DFT results

1. HfZrO₄ in Pc, no. 7, Sc_Hf defect, polar orthorhombic phase, Hf and Zr in alternate (001) planes, charge 0, spin 1/2, about C1 symmetry, nucleus: Zr with 7 O at 2.02 to 2.27 Å, 2.27 Å from the atom with the most spin: r2SCAN on HSE06 geometries (remark: a lower, rearranged state exists; the isotropic part is numerically unsure by about 3 MHz; the isotropic part lacks core polarization; in a test radical the isotropic part was over 25% off the all-electron value) isotropic ⁹¹Zr hyperfine coupling a 7.32 MHz
2. monoclinic ZrO₂, (N_O + Mg_Zr) complex, charge +2, spin 1/2, on the O site with 3 Zr at a mean 2.09 Å, about C1 symmetry, nucleus: Zr with 7 O at 2.09 to 2.28 Å, 3.31 Å from the atom with the most spin: HSE06 (remark: the isotropic part is numerically unsure by about 3 MHz; the isotropic part lacks core polarization) isotropic ⁹¹Zr hyperfine coupling a -17.1 MHz
3. ZrSiO4 in I41/amd, interstitial H next to interstitial H, charge -1, spin 1/2, about C1 symmetry, nucleus: Zr with 8 O at 2.15 to 2.30 Å and 2 H at 2.29 to 2.46 Å, 3.63 Å from the atom with the most spin: DD-PBE0 on HSE06 geometries (remark: hardly checked against measurements for such a metal; this charge is never the stable one; much of the isotropic part may be the PAW potential's error; the isotropic part is numerically unsure by about 3 MHz; the orbital term is left out, and may be large; the isotropic part lacks core polarization) isotropic ⁹¹Zr hyperfine coupling a 15.0 MHz
4. o-HfO₂ in Pca2₁, no. 29, (Zr_Hf + Si_Hf) complex, charge -1, spin 1/2, about C1 symmetry, nucleus: Zr with 7 O at 2.06 to 2.26 Å, part of the defect, 3.26 Å from the atom with the most spin: DD-PBE0 on HSE06 geometries (remark: the isotropic part is numerically unsure by about 3 MHz; the electron may be partly the host's own; the isotropic part lacks core polarization) isotropic ⁹¹Zr hyperfine coupling a 2.00 MHz
5. wurtzite AlN, (V_N + Zr_Al) complex, charge -1, spin 1/2, about Cs symmetry, nucleus: Zr with 4 N at 2.12 to 2.86 Å, part of the defect and with the most spin: PBEsol on HSE06 geometries (remark: hardly checked against measurements for such a metal; much of the isotropic part may be the PAW potential's error; the isotropic part is numerically unsure by about 3 MHz; the orbital term is left out, and may be large; the isotropic part lacks core polarization) isotropic ⁹¹Zr hyperfine coupling a -2.50 MHz
6. alpha-quartz SiO₂ in P3₂21, no. 154, (Zr_Si + P_Si) complex, charge 0, spin 1/2, about C1 symmetry, nucleus: Zr with 5 O at 1.92 to 2.76 Å, part of the defect, 3.15 Å from the atom with the most spin: PBEsol on HSE06 geometries (remark: this charge is never the stable one; the isotropic part is numerically unsure by about 3 MHz; the isotropic part lacks core polarization) isotropic ⁹¹Zr hyperfine coupling a -4.13 MHz